{"compound": "CuNiO₂", "space_group": "C2/m", "method": "HSE12s", "remark": "doubtful", "calculated band gap [eV]": 3.84, "measured": "CuNiO2 (phase not stated): band gap 2.4 eV (sol-gel film on p-Si)"}
{"compound": "Sr₃CuPtO₆", "space_group": "C2/c", "method": "HSE12", "remark": "not the ground state; doubtful", "calculated maximum bandgap in the neighbourhood of the Fermi energy [eV]": 3.902}
{"compound": "Ag2Au2AsF", "space_group": "Fdd2", "system": "(010) surface, 7.1 Å film", "method": "HSE06", "ionization potential [eV]": 5.98}
{"compound": "CsAgF₃", "space_group": "I4/mcm", "method": "PBEsol", "density of states within about 0.4 eV of the Fermi energy [states/eV per atom]": 0.253}
{"compound": "PdZrWSe₆", "system": "Se-site Sb (site 4 of 6) in a sheet, 1 of 18 replaced", "method": "N12-SX", "remark": "doubtful", "work function [eV]": 5.40}
{"compound": "Ti₃Sn", "space_group": "Pm-3m", "system": "Sn-site In, 1 of 8 replaced", "method": "r2SCAN", "length of lattice vector a [Å]": 4.154, "average nearest-neighbor distance at the 12-coordinate dopant site [Å]": 2.942, "relative change in volume per atom [%]": -0.021}
{"compound": "LaRu₂AlO₆", "space_group": "Pmn2₁", "method": "PBEsol", "length of lattice vector a [Å]": 7.539, "cell parameter along the b axis [Å]": 5.554, "cell parameter along the c axis [Å]": 5.146}
{"compound": "Al₂S₃ (aluminium sulphide)", "system": "Al-site Zn (6-fold site) in a sheet, 1 of 8 replaced", "method": "r2SCAN+rVV10", "remark": "doubtful", "electron affinity (EA) [eV]": 6.72}
{"compound": "ordered Ga₀.₅Al₀.₅Bi(11-20) slab", "space_group": "R3m", "system": "6.7 Å slab", "method": "HISS", "remark": "doubtful", "calculated band gap [eV]": 0.33}
{"compound": "Mg₅In₂Sn₂(001) slab", "space_group": "C2/m", "system": "6.2 Å slab", "method": "HSE06", "remark": "doubtful: it includes the strain energy of another functional's geometry", "γ_surf [J m-2]": 0.58}
{"compound": "Mn₂FeNi(100) slab", "space_group": "I-4m2", "system": "5.2 Å slab", "method": "PBEsol", "remark": "doubtful", "average nearest-neighbor distance [Å]": 2.396, "slab thickness between the outermost nuclei [Å]": 3.555, "shortest interatomic distance [Å]": 2.367}
{"compound": "InGa6As6Sb", "space_group": "Cm", "system": "Sn substituting for Ga (site 5 of 6), 1 in 18", "method": "r2SCAN", "remark": "doubtful", "ΔE_sub [eV]": 1.35}
{"compound": "Cu3Sn", "space_group": "P63/mmc", "system": "Hf substituting for Sn, 1 in 6", "method": "PBEsol", "density of states within about 0.4 eV of the Fermi energy [states/eV per atom]": 0.312}
{"compound": "KLaFe₂O₆", "space_group": "P4/mmm", "method": "LDA", "remark": "doubtful", "spin polarisation of the electronic states near the Fermi level [%]": -28.05}
{"compound": "ZrRh", "space_group": "Cmcm", "method": "PBEsol", "formation energy [eV per atom]": -0.80}
{"compound": "ordered Sn₀.₈Ge₀.₂Te(100) slab", "space_group": "I4", "system": "19.7 Å slab", "method": "PET-OMat-S (machine-learned potential)", "γ_surf [J m-2]": 0.17}
{"compound": "ordered PdSe₀.₅S₁.₅", "space_group": "Pc", "system": "isolated sheet, number of layers: 1", "method": "HSE06", "ionization potential [eV]": 6.02}
{"compound": "FeB-type zirconium monogermanide", "system": "Ge-site Ga, 1 of 16 replaced", "method": "HSE06", "remark": "doubtful: it includes the strain energy of another functional's geometry", "ΔE_sub [eV]": 0.10}
{"compound": "VCoSi(11-20) slab", "space_group": "R-3m", "system": "5.6 Å slab", "method": "r2SCAN+rVV10", "remark": "doubtful: it includes the strain energy of another functional's geometry", "γ_surf [J m-2]": 2.25}
{"compound": "Cd2Zn4S3Te3", "space_group": "P3m1", "system": "neutral S vacancy (next to 1 Cd and 3 Zn), 48-atom cell, from the pure elements", "method": "r2SCAN", "energy of formation [eV]": 3.17}
{"compound": "L12 Pt₃Sn", "space_group": "Pm-3m", "method": "rMS-RPBEl", "density of states within about 0.4 eV of the Fermi energy [states/eV per atom]": 0.347}
{"compound": "NbMoCo₄(10-10) slab", "space_group": "P-3m1", "system": "8.1 Å slab", "method": "HSE06", "remark": "doubtful", "highest spin moment of any atom [μB]": 2.070}
{"compound": "Sc₂Ni", "space_group": "Fd-3m", "method": "r2SCAN", "length of lattice vector a [Å]": 12.06, "measured": "a = 12.12 Å (Ti2Ni type)"}
{"compound": "Ga₇Te₁₀", "space_group": "R32", "system": "Ga-site Mn (site 1 of 3), 1 of 14 replaced", "method": "LDA", "remark": "doubtful: the moment doesn't fit the electron count, so bands are partly filled on this k-mesh", "net spin magnetisation per cell [μB]": 4.111, "highest spin moment of any atom [μB]": 3.866}
{"compound": "Zr₃S₅Se", "space_group": "P1", "system": "Se-site Br, 1 of 4 replaced", "method": "r2SCAN+rVV10", "remark": "doubtful", "ΔE_sub [eV]": -0.49}
{"compound": "Fe₄Pt₃Ni(110) slab", "space_group": "P4/mmm", "system": "9.4 Å slab", "method": "HSEsol", "net spin moment [μ_B/atom]": 1.89}
{"compound": "RbBaBr₃", "space_group": "Pmmn", "system": "Rb-site Sr, 1 of 6 replaced", "method": "PBEsol", "ΔE_sub [eV]": 0.51}
{"compound": "Sr₂MgSn", "space_group": "Fm-3m", "method": "r2SCAN+D3(BJ)-ATM", "formation energy [eV per atom]": -0.47}
{"compound": "BaZnO₂ (barium zinc oxide)", "space_group": "Pna2₁", "system": "(100) facet, 9.5 Å slab", "method": "r2SCAN", "electron affinity (EA) [eV]": 0.74}
{"compound": "NiCu₃Al₆", "space_group": "P3m1", "method": "PET-OMat-S (machine-learned potential)", "Hill-averaged shear modulus G_H [GPa]": 61.52, "aggregate Young's modulus Y (VRH) [GPa]": 156.1, "second-order elastic constant C11 [GPa]": 195.3, "second-order elastic constant C12 [GPa]": 85.22, "second-order elastic constant C13 [GPa]": 50.82, "second-order elastic constant C33 [GPa]": 246.3}
{"compound": "Mg₃La₃Ir₂Au(10-10) slab", "space_group": "P-62m", "system": "19.6 Å slab", "method": "HSE06", "calculated band gap [eV]": 0.00}
{"compound": "Mo₃Al₈", "space_group": "C2/m", "system": "Mo-site W (11-fold site), 1 of 9 replaced", "method": "mBEEF", "remark": "doubtful: the average over energy may be far from the value at the Fermi level itself, and can even change the other way", "density of states within about 0.4 eV of the Fermi energy [states/eV per atom]": 0.164}